Simulation summary

LAK on r2SCAN geometries run on non-crystalline InGaZnO₄ formed by cooling at 270 kelvin per picosecond, Zn atom (bonded to 4 O; 3.92 Å from the defect) at an O vacancy (charge 0; the missing O was bonded to 2 In and 1 Ga; nearest metals Ga at 1.1 Å, In at 2.0 Å, In at 3.0 Å, Zn at 3.2 Å and In at 3.6 Å) (remark: such values missed their lab check; a learned potential made the glass; includes a lasting rearrangement of the glass) finished: zinc-67 quadrupolar coupling C_Q = -13.0 MHz